hybrid DFT (HSE06) gives Ni6InBi (#123) a sizes of the largest moments within atomic spheres (Ni) of 0.82 μB.

r2SCAN+U gives BiCrF5 (C2/c) a hole mass (along b) of 6.5 m_e, a hole mass (at 6° from the normal to the bc plane) of 19 m_e and a hole mass (at 6° from c) of 27 m_e.